Computed values

crystal  space group  case  theory  r2SCAN-calculated energy of nondissociative adsorption of H2S [eV]
Ni3Si4  R-3m  (10-14) surface  r2SCAN  -0.58
Pd2In2Ga  P-3m1  (0001) surface  r2SCAN  -0.24
intermetallic LaZrPt  P4/nmm, No. 129  (001) surface  r2SCAN  -0.60
intermetallic Co3Ni5  P2/m, No. 10  (012) surface  r2SCAN  -0.62